Calculations on •Si≡(Ge,O,Si) dangling bond near the interface of the HfO2/SiO2/Si0.75Ge0.25(001) stack with the Si0.75Ge0.25 strained to Si (0.6 Å into the Si0.75Ge0.25 from interface 1, the upper (001) face of Si0.75Ge0.25 against SiO2, total charge +1, reaction: Si-H → H in one of that atom's back bonds) with HSE06 (remark: one path at one site in one model; the end is hardly a minimum; this method missed its lab check) yield a reverse energy barrier of 0.02 eV.
Calculations on in-plane migration of the substitutional Co plus Ru-site vacancy pair along the Σ3 (111)[1-10] symmetric tilt boundary of RuAl with the CsCl structure with r2SCAN (remark: not checked against measurements) yield a migration energy along [1-10] of 2.21 eV, a migration energy along [11-2] of 2.21 eV, a lowest-direction migration energy relative to bulk of -0.01 eV and a migration barrier in the easiest direction minus the bulk's, plus the segregation energy of -0.80 eV.
With HSE06 on r²SCAN+rVV10 geometries, we obtain for wurtzite AlN with Zn on 8.33% of the cation sites and Ti on 8.33% of the cation sites ((0001) film at -1% biaxial strain, one quasi-random Al40Zn4Ti4N48 cell, lowest unconstrained path found for polarization reversal in 48 formula units) a theoretical energy band gap (at the transition state) of 2.8 eV.
With transition-state theory on HSE06-D3(BJ)//r²SCAN+rVV10 with a ωB97M-V cluster correction, we obtain for the etch step (*Si)GeH2Cl + H2O(g) → *SiH + GeH2Cl(OH)(g) (H2O breaking the last Ge-Si back bond) on H-terminated Si(111) (one H per surface Si atom) (periodic slab with a lateral area of 1.15 nm²) (remark: r2SCAN+rVV10 missed its lab check on barriers; a lower path may exist) a log base 10 of the number of barrier crossings per second per open site from the gas at 25 °C and 1 Torr of -26.8, a log base 10 of the number of barrier crossings per second per open site from the gas at 250 °C and 1 Torr of -14.4, a log base 10 of the number of barrier crossings per second per open site from the gas at 600 °C and 1 Torr of -7.7, a base-10 logarithm of the first-order rate constant in s⁻¹ for reaction of the adsorbed reactant at 25 °C of -21.3 and a base-10 logarithm of the first-order rate constant in s⁻¹ for reaction of the adsorbed reactant at 250 °C of -7.8.
With r2SCAN, we obtain for MgZnO2 (Pmc2₁) containing 6.6×10²⁰ cm⁻³ Al dopants on Zn sites (Al occupancy of 3.12% of the Zn sites) (atomically ordered alloy, neutral dopants on a regular lattice, r2SCAN cell of the dopant-free crystal) (remark: not checked against measurements) a spin-orbit correction to the Fermi energy measured from the conduction band minimum of the undoped host with rigid bands at the same electron density of 0.000 eV.
Calculations on the reaction MoO2Br2* + SiI3* → MoO2Br* + SiBrI3* on Si-terminated hexagonal MoSi2(10-11) with harmonic transition-state theory on rev-vdW-DF2 (remark: this method missed its lab check on barriers; the surface itself rearranges; an adsorbate has partly split; close to its periodic image, so may depend on the cell's size; further bonds break past the saddle) yield a base-10 logarithm of the per-site forward rate constant in s⁻¹ at 200 °C and unit coverages of -1.3, a base-10 logarithm of the per-site forward rate constant in s⁻¹ at 300 °C and unit coverages of 1.1 and a base-10 logarithm of the per-site forward rate constant in s⁻¹ at 400 °C and unit coverages of 2.7.
Calculations on Ti on Al's site next to Y on Al's site in wurtzite AlN (P63mc) (charge 0, spin 1/2, about Cs symmetry, nucleus: N with 3 Al at 1.90 to 1.92 Å, 1 Ti at 2.05 Å and 1 Y at 2.90 Å, 2.05 Å from the atom with the most spin) with r²SCAN on HSE06 geometries (remark: in a test radical the isotropic part was over 25% off the all-electron value) yield an isotropic hyperfine parameter A_iso of ¹⁴N of -0.82 MHz and an axial part b of the ¹⁴N hyperfine interaction (A∥ = a_iso + 2b) of 1.56 MHz.
With r²SCAN+rVV10, we obtain for the ligand transfer F* + Al(CH3)3 → CH3* + AlF(CH3)2, which hands CH3 to a top Al atom (originally bonded to 2 O and 2 F; already with 2 CH3 in place of as many F) on fluorinated alpha-Al2O3(0001), 10.2 F/nm² (lateral cell area of 1.37 nm²) (remark: the starting surface has a lower form) a difference in zero-point energy between the transition state and the adsorbed state (TS minus adsorbed) of 0.02 eV, a ZPE correction to ETS (referenced to separated reactants) of 0.03 eV and a ΔZPE of adsorption before reaction of 0.01 eV.
Calculations on an N vacancy (charge 0; spin moment 1 μB; 1.6 Å into the Al0.25Ga0.75N from the interface at the N face (000-1) of GaN; nearest its centre are Ga at 1.9 Å, Ga at 1.9 Å and Ga at 1.9 Å) in a stack of fully strained Al0.25Ga0.75N on (0001) GaN with PBEsol on HSE06 geometries (remark: atoms' shifts narrowly missed their lab check; one small model of the interface; the alloy is an ordered stand-in) yield a defect-induced Ga 2p core-level binding energy shift (initial-state approximation, single atom at 1.9 Å from the defect centre, lower-valued of 2 groups there) of 0.17 eV, an average initial-state Ga 2p BE shift due to the defect for the 2 atoms in the higher-valued of 2 groups 1.9 Å from its center of 0.30 eV, a defect-induced initial-state ΔEB(Al 2p) for one atom at a distance of 1.9 Å from the defect center of 0.65 eV, a defect-induced initial-state ΔEB(N 1s) for one atom at a distance of 3.0 Å from the defect center of 0.25 eV, an average initial-state N 1s BE shift due to the defect for the 2 atoms in the lower-valued of 2 groups 3.1 Å from its center of 0.04 eV and an average initial-state N 1s BE shift due to the defect for the 4 atoms in the higher-valued of 2 groups 3.1 Å from its center of 0.13 eV.
Calculations on a single Mn adatom at a triangular-microfacet step edge (B step) on the (111) face of Ag with PBEsol (remark: the same calculation in r2SCAN+rVV10 missed its lab check on barriers) yield an Ea for hopping on the upper terrace of 0.048 eV, a diffusion barrier for hopping along the lower step edge of 0.267 eV, an activation energy for hopping down over the step edge, starting at the upper edge of 0.466 eV, an Ehrlich-Schwoebel (ES) barrier, hopping mechanism, as descent saddle minus terrace saddle of 0.425 eV, an interlayer diffusion barrier by the exchange (push-out) mechanism, from the upper step edge of 0.094 eV and an Ehrlich–Schwoebel barrier for exchange (step-descent saddle energy minus terrace saddle energy) of 0.054 eV.
With r2SCAN, we obtain for titanium diboride (P6/mmm) (AlB2 prototype, fully relaxed shear in the (10-10)[-12-10] slip system) a stored elastic energy under 21% shear deformation of 335.7 meV per atom, a stored elastic energy under 24.5% shear deformation of 444.7 meV per atom, a stored elastic energy under 28% shear deformation of 559.4 meV per atom, a stored elastic energy under 29.8% shear deformation of 614.8 meV per atom, a stored elastic energy under 30.6% shear deformation of 640.9 meV per atom and a stored elastic energy under 31.5% shear deformation of 663.1 meV per atom.
With PBEsol ΔSCF on r²SCAN+rVV10 geometries, we obtain for a C atom (in a molecule with no bond to the surface; bonded to 2 H and 2 C; one of 2 alike) of intact adsorbed BuOH on α-cristobalite SiO2(101) slab terminated by 2.4 Me3SiO and 2.4 OH groups per nm² of surface (at a coverage of 0.61/nm²) (remark: its lab check passed, but had no case like this; one of several forms of this termination) an EB(C 1s) (adsorbate-free surface E_vac = 0, calibrated to one experimental line) of 289.43 eV.